DFT results

## Bi2Ge2O7 (C2/m), holes
HSE06 with spin–orbit coupling results
thermopower at 900 K for a doping level of 1e+18 cm⁻³: 716 μV/K
thermopower at 900 K for a doping level of 1e+19 cm⁻³: 518 μV/K
thermopower at 900 K for a doping level of 1e+20 cm⁻³: 322 μV/K
thermopower at 900 K for a doping level of 1e+21 cm⁻³: 141 μV/K

## Rb2SnO2 (P212121), free carriers (electrons)
HSE06 with spin–orbit coupling results
thermopower at 900 K for a doping level of 1e+18 cm⁻³: -728 μV/K
thermopower at 900 K for a doping level of 1e+19 cm⁻³: -530 μV/K
thermopower at 900 K for a doping level of 1e+20 cm⁻³: -333 μV/K
thermopower at 900 K for a doping level of 1e+21 cm⁻³: -140 μV/K

## YTe2 (P4/nmm), electrons
r2SCAN with spin–orbit coupling results
remark: The undoped crystal's own electrons and holes change the coefficient by 10 μV/K or more up to 10²¹ per cm³ at 300 K, up to 10²¹ at 600 K and up to 10²¹ at 900 K, and the second set's often at heavier doping and lower temperature too. Those values, of which some even have their sign reversed, hang on the overlap, and on giving electrons and holes the same relaxation time. r2SCAN can close a real gap
thermopower at 900 K for a doping level of 1e+18 cm⁻³: 2 μV/K
thermopower at 900 K for a doping level of 1e+19 cm⁻³: 2 μV/K
thermopower at 900 K for a doping level of 1e+20 cm⁻³: 2 μV/K
thermopower at 900 K for a doping level of 1e+21 cm⁻³: 2 μV/K

## CuAuAl2Te4 (I-4), electrons
HSE06 with spin–orbit coupling results
thermopower at 900 K for a doping level of 1e+18 cm⁻³: -440 μV/K
thermopower at 900 K for a doping level of 1e+19 cm⁻³: -265 μV/K
thermopower at 900 K for a doping level of 1e+20 cm⁻³: -184 μV/K

## Na2Ba2B10O17(OH)2 (C2), free carriers (electrons)
r2SCAN with spin–orbit coupling results
thermopower at 900 K for a doping level of 1e+18 cm⁻³: -582 μV/K
thermopower at 900 K for a doping level of 1e+19 cm⁻³: -384 μV/K
thermopower at 900 K for a doping level of 1e+20 cm⁻³: -195 μV/K
thermopower at 900 K for a doping level of 1e+21 cm⁻³: -54 μV/K

## Hg4BeSe5 (I-4), p-type transport
HSE06 with spin–orbit coupling results
thermopower at 900 K for a doping level of 1e+18 cm⁻³: -73 μV/K
thermopower at 900 K for a doping level of 1e+19 cm⁻³: 417 μV/K
thermopower at 900 K for a doping level of 1e+20 cm⁻³: 266 μV/K
thermopower at 900 K for a doping level of 1e+21 cm⁻³: 115 μV/K

## CuSCN (P63mc), p-type transport
HSE06 with spin–orbit coupling results
thermopower at 900 K for a doping level of 1e+18 cm⁻³: 689 μV/K
thermopower at 900 K for a doping level of 1e+19 cm⁻³: 491 μV/K
thermopower at 900 K for a doping level of 1e+20 cm⁻³: 296 μV/K
thermopower at 900 K for a doping level of 1e+21 cm⁻³: 120 μV/K

## HgGeTe (P3m1), p-type transport
r2SCAN with spin–orbit coupling results
remark: The undoped crystal's own electrons and holes change the coefficient by 10 μV/K or more up to 10²¹ per cm³ at 300 K, up to 10²¹ at 600 K and up to 10²¹ at 900 K, and the second set's often at heavier doping and lower temperature too. Those values, of which some even have their sign reversed, hang on the overlap, and on giving electrons and holes the same relaxation time. r2SCAN can close a real gap. HSE06 gives these bands no gap
thermopower at 900 K for a doping level of 1e+18 cm⁻³: -15 μV/K
thermopower at 900 K for a doping level of 1e+19 cm⁻³: -14 μV/K
thermopower at 900 K for a doping level of 1e+20 cm⁻³: -14 μV/K
thermopower at 900 K for a doping level of 1e+21 cm⁻³: -11 μV/K

## In4SeS3 (Pmn21), electrons
HSE06 with spin–orbit coupling results
thermopower at 900 K for a doping level of 1e+18 cm⁻³: -551 μV/K
thermopower at 900 K for a doping level of 1e+19 cm⁻³: -354 μV/K
thermopower at 900 K for a doping level of 1e+20 cm⁻³: -172 μV/K

## CeTi2O6 (C2/c), free carriers (electrons)
r2SCAN with spin–orbit coupling results
remark: The undoped crystal's own electrons and holes change the coefficient by 10 μV/K or more up to 10¹⁹ per cm³ at 900 K, and the second set's often at heavier doping and lower temperature too. Those values hang on the gap, and on giving electrons and holes the same relaxation time. r2SCAN usually makes a gap too narrow. HSE06 gives these bands a gap of 3.08 eV; The electrons are so heavy that they may hop rather than move in bands, which the calculation assumes
thermopower at 900 K for a doping level of 1e+18 cm⁻³: -77 μV/K
thermopower at 900 K for a doping level of 1e+19 cm⁻³: -716 μV/K
thermopower at 900 K for a doping level of 1e+20 cm⁻³: -530 μV/K
thermopower at 900 K for a doping level of 1e+21 cm⁻³: -331 μV/K

## double perovskite Sr2AlTaO6 (Fm-3m), free carriers (electrons)
r2SCAN with spin–orbit coupling results
thermopower at 900 K for a doping level of 1e+18 cm⁻³: -734 μV/K
thermopower at 900 K for a doping level of 1e+19 cm⁻³: -536 μV/K
thermopower at 900 K for a doping level of 1e+20 cm⁻³: -341 μV/K
thermopower at 900 K for a doping level of 1e+21 cm⁻³: -168 μV/K

## LaOBr (P4/nmm), holes
HSE06 with spin–orbit coupling results
thermopower at 900 K for a doping level of 1e+18 cm⁻³: 771 μV/K
thermopower at 900 K for a doping level of 1e+19 cm⁻³: 573 μV/K
thermopower at 900 K for a doping level of 1e+20 cm⁻³: 376 μV/K
thermopower at 900 K for a doping level of 1e+21 cm⁻³: 190 μV/K

## AgCd2GaS4 (Pmn21), holes
HSE06 with spin–orbit coupling results
thermopower at 900 K for a doping level of 1e+18 cm⁻³: 724 μV/K
thermopower at 900 K for a doping level of 1e+19 cm⁻³: 526 μV/K
thermopower at 900 K for a doping level of 1e+20 cm⁻³: 331 μV/K
thermopower at 900 K for a doping level of 1e+21 cm⁻³: 154 μV/K

## Ca3Ge2As4 (P21/c), free carriers (electrons)
DFT-HSE06 results
thermopower at 900 K for a doping level of 1e+18 cm⁻³: -661 μV/K
thermopower at 900 K for a doping level of 1e+19 cm⁻³: -466 μV/K
thermopower at 900 K for a doping level of 1e+20 cm⁻³: -270 μV/K
thermopower at 900 K for a doping level of 1e+21 cm⁻³: -86 μV/K

## 19H-SiC, p-type transport
HSE06 with spin–orbit coupling results
thermopower at 900 K for a doping level of 1e+18 cm⁻³: 746 μV/K
thermopower at 900 K for a doping level of 1e+19 cm⁻³: 548 μV/K
thermopower at 900 K for a doping level of 1e+20 cm⁻³: 350 μV/K
thermopower at 900 K for a doping level of 1e+21 cm⁻³: 160 μV/K

## SrSiN2 (P21/c), p-type transport
r2SCAN with spin–orbit coupling results
thermopower at 900 K for a doping level of 1e+18 cm⁻³: 746 μV/K
thermopower at 900 K for a doping level of 1e+19 cm⁻³: 548 μV/K
thermopower at 900 K for a doping level of 1e+20 cm⁻³: 352 μV/K
thermopower at 900 K for a doping level of 1e+21 cm⁻³: 169 μV/K